| Compound | Space group | Case | Theory | Remark | Result |
|---|---|---|---|---|---|
| orthorhombic Ag2Ca | #74 | +1.5% (010) biaxial strain | DFT-PBEsol | without LO-TO splitting | highest Γ-point phonon frequency 197 1/cm |
| InGaSSe | Cm | - | MACE-MPA-0+D3(BJ) (machine-learned potential) | - | Hill-averaged shear modulus G_H 14.51 GPa; Young's modulus (Voigt–Reuss–Hill average) 37.05 GPa; VRH Poisson's ratio 0.276 |
| cubic SnCuMgLi | #216 | - | HISS | - | VRH Poisson's ratio 0.258; speed of sound (longitudinal, polycrystalline) 4.497 km/s; speed of sound (shear waves, polycrystal) 2.569 km/s; Debye characteristic temperature from elastic data 332.7 K |
| trigonal AlGaInP3 | #156 | - | GFN1-xTB (tight binding) | - | mean atomic volume 23 A^3/atom |